Compound  Case  Method  Remark  Result
SiO₂(101) (α-cristobalite, 4.9 single silanols/nm²)  band of the antisymmetric C-H stretch of CH3 bonded to Si (6 modes per cell) at the reacting site before the step O-SiMe3* + InMe3 → O-InMe2* + SiMe4 (earlier: SiMe3(NMe2) binds at O-H and loses NMe2 as HNMe2), simulation cell of 1.6 nm²  r²SCAN+rVV10  -  mean length of the stretching bonds 1.095 Å; Cartesian force constant between the bond's two atoms (along the bond) 30.0 eV/Å²
adsorbate-free Si(001)-(2x1)  band of the antisymmetric Ge-H stretch of GeH2 bonded to Ge (mixed with the antisymmetric Ge-H stretch of GeH2 bonded to two Ge; one mode per cell) at the reacting site after the step Ge2H6(g) → Ge2H5* + H* (at the two atoms of one dimer (bare Ge and bare Ge)), simulation cell of 2.4 nm²  r²SCAN+rVV10  the product may have lower forms  mean length of the stretching bonds 1.531 Å; Cartesian force constant between the bond's two atoms (along the bond) 15.9 eV/Å²; share of the named motion in the band 66 %